First-principles data

| crystal | symmetry | system | method | remark | result |
|---|---|---|---|---|---|
| Si | - | Hᵢ–Oᵢ pair, spin state with total moment 0 μB for defect charge +1 and 1 μB for defect charge 0 | DD-r²SCAN | one charge is never the lowest (negative U); from an extrapolated curve; such barriers missed their lab check, and real ones can be far lower | classical capture barrier from the configuration-coordinate curves (electron capture at charge +1) 0.32 eV; classical capture barrier from the configuration-coordinate curves (hole capture at charge 0) 0.97 eV |
| bare (110) face of molybdenum | - | HfCl4 adsorbed on a full inhibitor layer of butanal (bound by butanal → C4H7O* + ½ H2; 5.9 per nm²), less one molecule per cell,, cell footprint 1.54 nm² | transition-state theory on r²SCAN+rVV10 | not checked against measurements; the adsorbed precursor has a lower state, perhaps behind a barrier; with estimated vibrations | log10 of the rate constant of molecular desorption in s⁻¹ (150 °C) 12.5 |
| the aqueous cleavage of the Si-N bond of Si(NH2)3-NHSi(NH2)3 (a cluster model of silicon nitride) by H3PO4 | - | 3 further explicit waters, etchant at 1 mol/L, associative path | ωB97M-V/SMD//B3LYP-D4 | this method missed its lab check; probably overstates the barrier, as another protonated group would leave first; ωB97M-V's Si-N barriers are far below those from measured etch rates | Gibbs energy barrier at 25 °C (largest rise from the reactants or any minimum reached first) 36.7 kJ/mol; log10 of the Eyring rate per bond in s⁻¹ (25 °C, 1 mol/L of etchant) 6.4 |
| Ag(111) (clean surface) | - | ordered monolayer of the phosphonic acid C18H39O3P (R-PO(OH)2 → RPO3H* + ½ H2, R = octadecyl) | r²SCAN+rVV10 on rev-vdW-DF2 geometries | not checked against measurements; a small difference, which magnifies errors | reaction energy per added molecule (on going from 3.47 to 3.97 per nm², negative if favourable) -3.4 eV; reaction energy per added molecule (on going from 3.97 to 4.63 per nm², negative if favourable) -2.6 eV |
| amorphous InGaZnO4 of low density (5.24 g/cm³) | - | Zn atom (bonded to 4 O; 2.44 Å from the defect) at interstitial H (charge -1; as a hydroxyl; nearest metals Zn at 2.4 Å, In at 2.6 Å, In at 3.0 Å, Ga at 3.2 Å and Ga at 3.2 Å) | LAK on r²SCAN geometries | such values missed their lab check; a learned potential made the glass; metals trap two of the electrons, and in HSE06 such forms are almost never as stable as charge +1; includes a lasting rearrangement of the glass | quadrupole coupling C_Q of ⁶⁷Zn -25.2 MHz |
| C at the fcc Cu Σ13(320)[001] STGB | - | interstitial site, solute coverage 1.45 atoms/nm² | LAK + Landauer transport | the same calculation in r2SCAN missed its lab check on pure metals' clean boundaries; may not be converged | specific resistance added to the clean boundary's 0.192 fΩ m²; specific resistance 0.312 fΩ m²; mean electron reflection probability 26.6 %; Landauer conductance per area 0.8533 ×10¹⁵ S/m² |
| H-terminated InN(0001) | - | reaction GaH(g) + H* → GaH2* (insertion in a surface bond) at a surface In atom, θ(H) = 3/4, in-plane cell area 1.30 nm² | r²SCAN+rVV10 | - | Ga-In distance at the transition state (a bond that the reaction forms) 3.01 Å; Ga-H distance at the transition state (a bond that the reaction forms) 1.60 Å; In-H distance at the transition state (a bond that the reaction breaks) 2.19 Å; lower bound on the transition state's imaginary frequency 120 cm-1 |
| 4H-SiC | - | Coᵢ center, 4H polytype, charge 0, spin 1/2, about Cs symmetry, nucleus: Si with 4 C at 1.86 to 1.98 Å and 1 Co at 2.24 Å, 2.24 Å from the atom with the most spin | DD-PBE0 on HSE06 geometries | this charge is never the stable one | net spin on the atom (in its Voronoi cell) -0.004 electrons |
| bcc W(110) surface with randomly deposited O at a coverage of 7.9 atoms/nm² after annealing | - | arithmetic mean, n = 2 samples, simulation cell 114 Å² in area | r2SCAN | - | mean W-O bond length between added atoms and the substrate 2.06 Å |
| a-SiN:H ([H] = 20 at.%, cell composition Si₄₄N₆₂H₂₆) | - | reaction Si-H + CH3OH → Si-OCH3 + H2 of one molecule with one Si-H bond, for one reaction site picked to give a low-energy transition state, where H bonded to 1 Si is displaced from Si bonded to 1 H and 3 N, breaking a 1.47 Å bond | rev-vdW-DF2 on r²SCAN+rVV10 geometries | the same calculation in r2SCAN+rVV10 missed its lab check on reaction energies; the glass is a bond-switching model | reaction energy (from the free gas and the empty glass, with the by-product removed to the gas, negative if favourable) -0.84 eV |
| PdSc₂ | Fd3̄m, #227 | after r2SCAN structural relaxation | HSE06 + Boltzmann transport with a constant relaxation time | the same calculation in r2SCAN missed its lab check on Hall coefficients for a constant mean free path; it has a gap, or nearly one, in some functional, so may be no metal | ordinary weak-field Hall coefficient at 295 K (negative if electron-like) 4.43 ×10⁻¹⁰ m³/C |
| Pca2_1 ZrO₂ (101) slab in vacuum (7 cation layers) | - | without surface passivation, polar axis along [001] | PBEsol on r²SCAN+rVV10 geometries | not checked against measurements; it may have no barrier to the lower form; only metastable | vacuum level at the polarization's positive face minus that at its negative face -1.29 eV |
| an isolated pair of neutral Sr and Ru atoms | - | lowest electronic state found, relative to the separate atoms | scalar-relativistic PBE0 | not checked against measurements | interaction energy (0.3 Å apart) 10114.0 eV; interaction energy (0.35 Å apart) 6828.3 eV; interaction energy (0.45 Å apart) 3427.6 eV; interaction energy (0.5 Å apart) 2453.3 eV; interaction energy (0.6 Å apart) 1365.7 eV; interaction energy (0.7 Å apart) 819.3 eV |
| amorphous In-Ga-Zn oxide (In:Ga:Zn = 2:1:2) | - | Zn atom (bonded to 4 O; 3.17 Å from the defect) at an O vacancy (charge +2; the missing O was bonded to 2 In and 2 Zn; nearest metals Zn at 1.8 Å, In at 2.3 Å, Zn at 2.9 Å, In at 2.9 Å and Zn at 3.2 Å) | r2SCAN | such values missed their lab check; a learned potential made the glass | quadrupole coupling C_Q of ⁶⁷Zn 13.6 MHz; field-gradient asymmetry η 0.29 |
| clean Mo(110) vs. a-Si₃N₄ bearing 4.3 NH₂/nm² and 4.3 NH/nm² | - | initial uptake of MoCl5 after the inhibitor butanoic acid (100 Pa; a full layer wherever it stays), precursor pressure at the surface 10 Pa | transition-state theory on r²SCAN+rVV10 (no better than guessing on published processes) | this method missed its lab check on sticking probabilities; first steps on ideal surfaces, not a film's selectivity; one patch of a glass that a learned potential made; the limits are for a further step that takes 1 s or no time; the slab has a lower form; this approach missed its lab check on selectivity; uptake on Si3N4 is rough | lower limit of log10 of the uptake rate on Mo(110) over that on Si3N4 (250 °C) 17.2; upper limit of log10 of the uptake rate on Mo(110) over that on Si3N4 (250 °C) 18.3 |
| rutile GeO₂ | P4₂/mnm, #136 | W_Ge center, lowest-energy configuration for each charge state | HSE06 | not checked against measurements | relaxation volume (charge +2, Fermi level at the valence band top) 7.1 Å³; relaxation volume (charge +2, Fermi level at the conduction band bottom) 24.0 Å³; slope of the formation energy with tensile biaxial strain in the (001) plane (charge +2, Fermi level at the valence band top) -137 meV/%; slope of the formation energy with tensile strain under uniaxial stress along [100] (charge +2, Fermi level at the valence band top) -38 meV/% |
| C in place of one Ti atom 2.2 Å below the TiN(100) surface | - | C relaxes off the site | RPBE on rescaled rev-vdW-DF2 geometries | the same calculation in rev-vdW-DF2 missed its lab check on pure metals; metastable, as a structure with a displaced host atom lies over 1 eV lower | substitution energy (C taken from gaseous CH4 minus 2 H2, Ti returned to solid Ti) 8.14 eV |
| bare Ru(0001) | - | reaction Ru(EtCp)2 → C14H17Ru* + H* (by C-H scission; Ru(EtCp)2 = bis(ethylcyclopentadienyl)ruthenium) at a full inhibitor layer of butylphosphonic acid (bound by BuPO3H2 → PC4H10O3* + ½ H2; 5.7 per nm²), 1.57 nm² cell | r²SCAN+rVV10 | not checked against measurements; a structure isn't fully relaxed; a surface atom is drawn up, over an unknown barrier; from a constrained structure, not a true saddle; the reference layer relaxed to a lower form | transition-state energy (relative to the separated reactants) 7.78 eV; activation barrier (from the adsorbed state) 8.45 eV; shift of the transition-state energy by the inhibitor (inhibited less uninhibited surface, each at its best site) 10.07 eV |
| baddeleyite-type HfO₂ | - | Y_Hf center, charge +1, spin 1, about C1 symmetry, nucleus: Y with 7 O at 2.17 to 2.36 Å, part of the defect, 2.36 Å from the atom with the most spin | r²SCAN on HSE06 geometries | a lower, rearranged state exists | net spin on the atom (in its Voronoi cell) -0.003 electrons |
| a Si dangling bond (backed by three Si) near the interface of HfO2/SiO2 on Si(001) | - | 0.6 Å into the Si from interface 4, the lower (001) face of Si against SiO2, total charge 0, reaction: Si• + HF → Si-F + H | LC-ωPBE | one path at one site in one model; the released atom ends up bonded, not free; the reactants have a lower arrangement; not checked against measurements | energy of the initial state relative to the neutral dangling bond alone and HF in the gas -0.09 eV |
| an extra Mo atom in hydrogenated amorphous silicon carbonitride (SiCN:H) with 39% H | - | Fermi level at mid-gap | PBEsol on r²SCAN geometries | not checked against measurements; the glass is a bond-switching model; no lower charge was tried; this method may prefer other sites | most stable charge state 0.00 e |
| clean Si(001)-(2×1) | - | reaction Si2H6(g) → Si2H5* + H* (dissociative adsorption; Si2H5 goes to the Ga atom and H to the Si atom) at the two atoms of one dimer (bare Si and bare Ga), cell cross-section 2.36 nm² parallel to the surface | rev-vdW-DF2//r²SCAN+rVV10 | r2SCAN+rVV10 missed its lab check on barriers; one fragment hasn't reached its own site; other bonds change too | reverse barrier 0.61 eV |
| N on O's site in amorphous In-Ga-Zn oxide (In:Ga:Zn = 2:1:3) | - | - | HSE06 | a learned potential made the glass; not checked against measurements, and a related check on crystals missed; a single hole may be bound too weakly | standard deviation over sites of the effective correlation energy U 0.32 eV |
| Pca2_1 Hf₀.₅Zr₀.₅O₂ (011) slab in vacuum (12 cation layers) | - | polar c axis, alternating Hf/Zr planes, 1 × (F⁻ added to the positive face, O → F on the negative face) per 37 Å² surface cell | r²SCAN+rVV10 | not checked against measurements | mean bond length of F bound to 2 cations (at the polarization's negative face) 2.20 Å; mean Bader charge of F bound to 2 cations (at the polarization's negative face) -0.79 e; mean bond length of O bound to 2 cations (at the polarization's negative face) 2.03 Å; mean Bader charge of O bound to 2 cations (at the polarization's negative face) -1.28 e; mean bond length of O bound to 3 cations (at the polarization's negative face) 2.11 Å; mean Bader charge of O bound to 3 cations (at the polarization's negative face) -1.31 e |
| polar o-HfO₂ with 12.5% of the cations replaced by Eu and 3.12% of the O sites left vacant as compensation | - | unstressed, one Hf₂₈Eu₄O₆₂ special quasi-random structure, single-domain, long axis labelled 1, positive 3 along the polarization relative to the fluorite parent phase | r²SCAN+rVV10 | not checked against measurements | piezoelectric constant e33 -0.86 C/m²; piezoelectric constant e31 -0.29 C/m²; piezoelectric constant e32 -1.11 C/m²; piezoelectric constant e15 0.22 C/m²; piezoelectric constant e24 0.65 C/m² |
| Si₃N₄ on polar-face Al₀.₂₅Ga₀.₇₅N | - | N vacancy (charge +3; 1.8 Å into the amorphous Si3N4 from the interface at the N face (000-1) of Al0.25Ga0.75N; nearest its centre are Si at 2.1 Å, N at 2.7 Å and N at 2.7 Å) in a stack | PBEsol on HSE06 geometries | atoms' shifts narrowly missed their lab check; one small model of the interface | initial-state N 1s binding-energy shift caused by the defect (one atom 3.3 Å from the defect's centre) 0.90 eV; initial-state Si 2p binding-energy shift caused by the defect (one atom 3.3 Å from the defect's centre) 1.28 eV; initial-state Si 2p binding-energy shift caused by the defect (one atom 3.4 Å from the defect's centre) 0.88 eV |
| surface-hydroxylated α-Al₂O₃(0001) with bridge-bonded OH at an areal density of 15.3 nm⁻² | - | band of the bend of OH bonded to two Al (mixed with the bend of OH bonded to two Al and Hf; the 3rd highest in wavenumber of 4 such; 5 modes per cell) at the reacting site after the step O-H* + O-HfCl3* → (O)2HfCl2* + HCl (earlier: HfCl4 binds at O-H and loses Cl as HCl), cell covering 1.4 square nanometres | r²SCAN+rVV10 | the product may have lower forms; less sure, as it couples to atoms that were held | share of the named motion in the band 77 % |
| Ge(001)-(2×1) with all other surface sites capped by H | - | reaction Cl* + H* → HCl(g) (recombinative desorption; both atoms leave one Ge atom) with both atoms from the first of two neighbouring top atoms that aren't dimerised (GeH-Cl and SnH-H), cell cross-section 2.56 nm² parallel to the surface | transition-state theory on ωB97M-V//r²SCAN+rVV10 | r2SCAN+rVV10 missed its lab check on barriers | log10 of the rate constant of crossing the barrier in s⁻¹ (300 °C) -5.1; log10 of the rate constant of crossing the barrier in s⁻¹ (400 °C) -2.3; log10 of the rate constant of crossing the barrier in s⁻¹ (500 °C) -0.2 |
| wurtzite Al0.83Sc0.17N with In on 16.7% of the cation sites | - | stress-free, one quasi-random Al32Sc8In8N48 cell | HSE06 | - | static permittivity perpendicular to c (at fixed strain) 9.07; static permittivity along c (at fixed strain) 11.09 |
| SiMe3Cl adsorbed on a free sheet of graphene | - | coverage 0.77 per nm², intact | RPBE-D3//r²SCAN+rVV10 | not checked against measurements | adsorption energy (negative if bound) -0.37 eV |
| hydroxylated hexagonal La2O3(0001), with 10.0 OH per nm² | - | reaction O-H* + HfCl4 → O-HfCl3* + HCl (first ligand exchange), 1.20 nm² cell | ωB97M-V//r²SCAN+rVV10 | r2SCAN+rVV10 missed its lab check on barriers; a higher saddle may lie on the way; a lower path may exist; other bonds change too; the saddle may be that of another motion | activation barrier (from the adsorbed state) 2.03 eV; transition-state energy (relative to the separated reactants) -2.00 eV; reverse barrier (from an intermediate) 2.00 eV |
| scandium and tantalum co-doped HfO₂, monoclinic P21/c polymorph, 12.5% and 12.5% of cation sites respectively | - | stress-free, Hf₂₄Sc₄Ta₄O₆₄ SQS supercell, one configuration | PBEsol | not checked against measurements | shortest edge of the pseudocubic cell 5.074 Å; middle edge of the pseudocubic cell 5.154 Å; longest edge of the pseudocubic cell 5.248 Å |